r2SCAN run on ScAgAu2Al2 (#164) finished: interband ε2 (3 eV) = 11, interband ε2 (5 eV) = 5.8
r2SCAN run on ordered Zr2Ga0.5Al0.5 (#124) finished: interband ε2 (3 eV) = 10, interband ε2 (5 eV) = 8.3
r2SCAN run on CaMg4Ag2 (#65) finished: interband ε2 (0.5 eV) = 102, interband ε2 (0.75 eV) = 45, interband ε2 (1 eV) = 24, interband ε2 (1.25 eV) = 16, interband ε2 (1.5 eV) = 11, interband ε2 (2 eV) = 7.8
r2SCAN run on CaRuZn3 (Cmcm) finished: interband ε2 (3 eV) = 13, interband ε2 (5 eV) = 5.1
r2SCAN run on Ag2InSn (#123) finished: interband ε2 (0.5 eV) = 57, interband ε2 (0.75 eV) = 28, interband ε2 (1 eV) = 25, interband ε2 (1.25 eV) = 23, interband ε2 (1.5 eV) = 21, interband ε2 (2 eV) = 13
r2SCAN run on V3Cr4Mn (#123) finished: interband ε2 (3 eV) = 30, interband ε2 (5 eV) = 9.9
r2SCAN run on Hf3Ru4Ge (Pmmm) finished: interband ε2 (3 eV) = 20, interband ε2 (5 eV) = 16
r2SCAN run on Zr4GeC3 (#194) finished: interband ε2 (3 eV) = 12, interband ε2 (5 eV) = 8.8
r2SCAN run on Hf2MoAl (Fm-3m) finished: interband ε2 (0.5 eV) = 23, interband ε2 (0.75 eV) = 15, interband ε2 (1 eV) = 17, interband ε2 (1.25 eV) = 44, interband ε2 (1.5 eV) = 42, interband ε2 (2 eV) = 18
r2SCAN run on Nb6PdSn (#65) finished: interband ε2 (3 eV) = 19, interband ε2 (5 eV) = 11
r2SCAN run on Y2Rh3Ir2B4 (Fmmm) finished: interband ε2 (3 eV) = 9.9, interband ε2 (5 eV) = 9.6
r2SCAN run on SrNi2Rh (#166) finished: interband ε2 (3 eV) = 10, interband ε2 (5 eV) = 4.0